Calculated properties

- amorphous Al2O3 surface with an OH density of 7.2 nm⁻², reaction [C6H6N]* + AlMe2(OiPr) → Me* + [C6H6N]AlMe(OiPr) (AlMe2(OiPr) = isopropoxodimethylaluminium) at a full inhibitor layer of aniline (bound by aniline + OH* → C6H6N* + H2O; 4.5 per nm²), A = 1.11 nm², P = 10 Pa: transition-state theory on optB88-vdW//r2SCAN+rVV10 (remark: not checked against measurements; a higher saddle may lie on the way; an unconfirmed saddle; one patch of a glass that a learned potential made; the slab has a lower form; with estimated vibrations) log10 of the rate constant from the adsorbed state in s⁻¹ at 250 °C -20.1
- bare monoclinic WO3(001), ligand transfer O* + SOCl2 → O-SOCl* + Cl*, which hands Cl to a top W atom (originally bonded to 5 O), 1.08 nm² cell: ωB97M-V//r2SCAN+rVV10 (remark: not checked against measurements; other bonds change too) Eb,rev 0.54 eV
- a-Al2O3/bixbyite In2O3(001), mean line of the regular In atoms inside the bixbyite In2O3 in a stack: PBEsol ΔSCF on HSE06 geometries (remark: one small model of the interface) difference of the In 3d binding energy from that of gaseous InCl3 (the solid's counted from the valence band maximum of bixbyite In2O3, and the gas's from the vacuum level) -10.78 eV
- amorphous InGaZnO4 with a low mass density of 5.53 g cm⁻³, Zn atom (bonded to 4 O at 1.97 to 2.02 Å), defect-free quenched configuration #8: r2SCAN with semicore states (remark: such values missed their lab check; a learned potential made the glass) ⁶⁷Zn NQCC (C_Q) -19.0 MHz
- AlTi (space group P4/mmm), freestanding [100]-oriented nanowire, 0.85 nm in diameter,, indices of the four-atom cell, 14 atoms per repeat, as Al7Ti7, 300 K, current along the wire: DFT-r2SCAN (remark: not checked against measurements; magnetic here, unlike the bulk, perhaps spuriously) ballistic conductance G with a rigid -0.2 eV shift of the Fermi level 1.58 G₀, ballistic conductance G with a rigid -0.1 eV shift of the Fermi level 1.80 G₀, ballistic conductance G with a rigid +0.1 eV shift of the Fermi level 2.62 G₀, ballistic conductance G with a rigid +0.2 eV shift of the Fermi level 2.13 G₀
- unimolecular decomposition of SCl3(g) to SCl2(g) and Cl(g): ωB97M-V//ωB97X-D3(BJ) (remark: not checked against measurements) bond dissociation energy (BDE) at 0 K 0.66 eV
- single-crystal ruthenium with (10-10) surface orientation: RPBE (remark: the program warned about an electronic state; the slab's magnetism may be an artefact) work function 4.57 eV
- S substituting for Ni at the metastable form of the coincidence interface of Si-terminated NiSi2(111) with N-terminated TiN(111), solute at an Ni site, 1.5 Å from the interface plane, 0.88 nm² of interface per solute atom, matching 7:12 surface unit cells, rotated 10.9°, TiN at -2.8% and -2.8% strain: DFT-r2SCAN (remark: not checked against measurements; an idealized interface, with no sites tried inside the TiN; the clean interface may be only metastable) E_seg relative to a substitutional site in bulk NiSi2 (negative if bound) -3.40 eV
- surface reaction CH3CH(CH2)NC(CH3)NC(CH2)CH2_ads → CH3C(N)NC(CH2)CH2_ads + CH3CHCH2_ads over Cu(111): rev-vdW-DF2 (remark: this method missed its lab check) Ea from the adsorbed reactant 1.29 eV
- the reaction CH3CH(CH3)NCHCNC(CH2)CH3* → CH3CH(CH3)NCHC* + CH3C(CH2)N* on Si-terminated NiSi2(111): optB88-vdW//rev-vdW-DF2 (remark: the same calculation in rev-vdW-DF2 missed its lab check) Ea from the adsorbed reactant 0.98 eV
- rutile (O2Ti), Pt dopant on a Ti site, μi = μi(pure element) for every species: DFT-HSE06 (remark: a hybrid suits this metal reservoir poorly; not checked against measurements) energy of formation for net charge -2 with the electron chemical potential at the VBM 14.18 eV
- polar orthorhombic (Pca21) Hf0.5Zr0.5O2 with Ca on 6.25% of the cation sites and W on 6.25% of the cation sites, stress-free, one quasi-random Hf14Zr14Ca2W2O64 cell: r2SCAN+rVV10 mean atomic charge of Ca from Bader analysis 1.58 e, mean atomic charge of Hf from Bader analysis 2.73 e, mean atomic charge of Zr from Bader analysis 2.69 e, mean atomic charge of W from Bader analysis 3.14 e, mean atomic charge of O from Bader analysis -1.33 e
- Al(N(CH3)2)F2 adsorbed on Al/Ni-terminated NiAl(110): RPBE//rev-vdW-DF2 (remark: the same calculation in rev-vdW-DF2 missed its lab check on binding energies) ΔG of adsorption at 200 °C and a pressure of 10 Pa, harmonic adsorbate model 0.29 eV, ΔG of adsorption at 300 °C and a pressure of 10 Pa, harmonic adsorbate model 0.58 eV, ΔG of adsorption at 400 °C and a pressure of 10 Pa, harmonic adsorbate model 0.87 eV
- cubic diamond (C), O_i migration, path: the lowest for long-range travel, charge 0: DFT-PBEsol (remark: the same calculation in r2SCAN missed its lab check) pressure derivative of the migration barrier, dE_m/dP 0.0 Å^3, strain derivative of the migration barrier for biaxial strain in the (001) plane (tensile positive), minimum over orientations -194 meV/%, maximum ∂Em/∂ε_biax over orientations, (001) plane, tensile strain positive 386 meV/%, lowest (signed) strain coefficient of the migration energy among orientations, under uniaxial tension along [110] -96 meV/%, largest (most positive) strain coefficient of the migration energy among orientations, under uniaxial tension along [110] 215 meV/%
- Ga-Zn-O in the amorphous phase (Ga:Zn at. ratio 1:5), O atom (bonded to 3 Zn; 1.78 Å from the defect) at interstitial H (charge -1; as a hydroxyl; nearest metals Zn at 2.4 Å, Zn at 2.4 Å, Zn at 2.6 Å, Zn at 2.6 Å and Zn at 2.7 Å): DFT-r2SCAN (remark: not checked against measurements; a learned potential made the glass; metals trap two of the electrons, and in HSE06 such forms are almost never as stable as charge +1; includes a lasting rearrangement of the glass; without the cell's charged background, about 0.2 eV higher per unit of positive charge; with the core hole its sign may differ) initial-state O 1s core-level shift (CLS) from the mean O binding energy in the defect-free film -0.77 eV, O 1s BE shift (initial state only, same atom, defective minus pristine) -0.05 eV
- gaseous AlHMe, name: hydrido(methyl)aluminium: ωB97M-V without VV10//ωB97X-D3(BJ) (remark: not checked against measurements) orientationally averaged static electronic polarizability 8.41 Å^3
- Si-I, defect pair of a substitutional Au dopant and the C interstitial, charge -2, spin 1/2, about Cs symmetry, nucleus: Au with 5 Si at 2.42 to 2.52 Å, part of the defect, 3.48 Å from the atom with the most spin: DFT-HSE06 (remark: transition-metal guests' couplings missed their lab check) ¹⁹⁷Au isotropic hyperfine coupling constant -3.26 MHz, ¹⁹⁷Au anisotropic hyperfine coupling b (A∥ = a + 2b) 0.78 MHz
- parallel-stacked bilayer WS2 in AbA BcB registry, under a normal load of 0.5 GPa, stacking sequence read from the bottom, uppercase = anion: DFT (LDA) (remark: not checked against measurements) vertical separation between the closest atomic planes of neighboring layers 2.875 Å, dipole potential step (upper vacuum relative to lower vacuum) -90.0 mV, wavenumber of the rigid-layer shear mode 21.5 1/cm, wavenumber of the rigid-layer breathing mode 32.9 1/cm, valence band splitting at the K point (top two bands) 104 meV, avg. ESP at upper-layer atoms minus avg. ESP at lower-layer atoms -88.2 mV
- amorphous In-Zn oxide (In:Zn = 5:1), O atom (bonded to 2 In and 1 Zn; 1.77 Å from the defect) at interstitial H (charge -1; as a hydroxyl; nearest metals Zn at 2.1 Å, In at 2.5 Å, In at 2.5 Å, In at 2.6 Å and In at 3.2 Å): HSE06 on r2SCAN geometries (remark: such values missed their lab check; a learned potential made the glass; it may ionize in a larger cell; metals trap two of the electrons, and in HSE06 such forms are almost never as stable as charge +1) nuclear quadrupole coupling constant C_Q of ¹⁷O 4.67 MHz
- clean cobalt (0001) surface, inhibitor layer of butanal (bound by butanal → C4H7O* + ½ H2), lateral cell area: 1.47 nm²: optB88-vdW//r2SCAN+rVV10 (remark: r2SCAN+rVV10 missed its lab check on layers' densities and losses) ΔE_rxn per added molecule, 0 → 0.7 nm⁻² -0.90 eV, ΔE_rxn per added molecule, 0.7 → 1.4 nm⁻² -1.01 eV, ΔE_rxn per added molecule, 1.4 → 2 nm⁻² -0.76 eV, ΔE_rxn per added molecule, 2 → 2.7 nm⁻² -1.03 eV, ΔE_rxn per added molecule, 2.7 → 3.4 nm⁻² -1.00 eV, ΔE_rxn per added molecule, 3.4 → 4.1 nm⁻² -1.15 eV
- clean molybdenum (110) surface, reaction MoCl5 → MoCl4* + Cl* at a full inhibitor layer of ethanethiol (bound by EtSH → C2H5S* + ½ H2; 5.9 per nm²), less one molecule per cell,, lateral cell area: 1.54 nm²: r2SCAN+rVV10 (remark: an unconfirmed saddle; the inhibitors move aside, over an unknown barrier) transition-state Bader charge of the reacting Cl atom -0.64 e
- InSb-I, Fe dopant on an In site: r2SCAN+rVV10 nearest-neighbour Fe–Sb distance, charge state 0 2.62 Å, magnitude of the Fe displacement from its lattice site for defect charge 0 0.07 Å
- unimolecular decomposition of SiH2(NH2)2(g) to SiH(NH2)2(g) and H(g): r2SCAN-D4//ωB97X-D3(BJ) (remark: not checked against measurements) bond dissociation energy (BDE) at 0 K 3.74 eV
- a bilayer of H-MoSTe (S-Mo-Te from the bottom) on MoSe2 in AbA CaC stacking, sites lettered from the bottom, anions in capitals, strained to a common lattice: HSE06 on r2SCAN+rVV10 geometries (remark: not checked against measurements) E_VBM(Γ) − E_vac (top side) -3.975 eV, projected weight of the highest-energy valence band state on layer 1 from the bottom 62 %, projected weight of the highest-energy valence band state on layer 2 from the bottom 38 %, CBM at 0.56 of Γ→K vs. vacuum (top surface) -3.132 eV, fraction of the CBM state localized on layer 1 from the bottom 2 %, fraction of the CBM state localized on layer 2 from the bottom 98 %
- the midpoint of the slip by 1/6[11-2] on (111) in a random fcc Cu0.75Ag0.25 alloy, without segregation: DFT-r2SCAN (remark: rough) out-of-plane expansion at the fault 0.06 Å
- wurtzite AlN alloyed with Hf at 4.17% of the metal sites and C at 4.17% of the non-metal sites, zero external stress, random alloy modelled by one Al46Hf2C2N46 SQS, no domain walls: DFT-r2SCAN (remark: not checked against measurements) elastic stiffness coefficient c11 (Voigt notation) 391 GPa, elastic stiffness coefficient c12 (Voigt notation) 144 GPa, elastic stiffness coefficient c13 (Voigt notation) 108 GPa, elastic stiffness coefficient c33 (Voigt notation) 353 GPa, elastic stiffness coefficient c44 (Voigt notation) 123 GPa
- ZnEt2 adsorbed on bare TiN(111), ending in Ti, undissociated, 0.68 molecules/nm²: r2SCAN+rVV10 (remark: the slab's magnetism is unchecked; the slab's magnetism is probably much exaggerated; at best metastable, as a reacted form is lower in r2SCAN+rVV10) sum of the net atomic Bader charges over the adsorbate -2.06 e, ΔWF on adsorption -0.63 eV, magnitude of the net Hirshfeld spin moment on the adsorbate 0.13 Bohr magnetons
- SiMe3(NMe2) adsorbed on bare β-Ga2O3(010), undissociated, 0.73 molecules/nm²: r2SCAN+rVV10 (remark: the surface is metastable, as it has a lower form) sum of the net atomic Bader charges over the adsorbate 0.20 e, adsorption-induced vacuum level shift -1.24 eV
- the gas-phase dissociative electron attachment e⁻ + SiH2(iBu) → SiH2⁻ + iBu: CCSD(T)//ωB97X-D3(BJ) (remark: not checked against measurements) minimum energy thermochemically required for the reaction at 0 K 1.55 eV
- HfN (space group Fm-3m), random substitution of nitrogen by carbon, 24% of N sites, equivalent to 12.0 per 100 total lattice sites: DFT-PBEsol r.m.s. atomic displacement √⟨u²⟩ relative to the lattice sites 0.02 Å, largest principal strain against the perfect crystal at equal volume (in any cell, uncertain by up to 2 points) 0.2 %
- F on O's site in amorphous In-Ga-Zn oxide (In:Ga:Zn = 1:1:2), at an O site originally bonded to Ga at 1.83 Å, Zn at 1.95 Å, Zn at 1.97 Å, Zn at 2.05 Å: DFT-r2SCAN (remark: a learned potential made the glass; not checked against measurements; one site in one model) charge-state transition level (-/+) under the CBM -0.85 eV
- the aqueous equilibrium [Sn(OH)(H2O)5]³⁺ ⇌ [Sn(OH)2(H2O)4]²⁺ + H⁺: ωB97M-V/SMD//B3LYP-D4 with 12 explicit outer waters (remark: this method missed its lab check; the method's mean absolute error on like measurements is 1.6 log units) acid ionization constant (pK_a) at 25 °C -2.0, standard Gibbs free energy of reaction at 25 °C -11.2 kJ mol⁻¹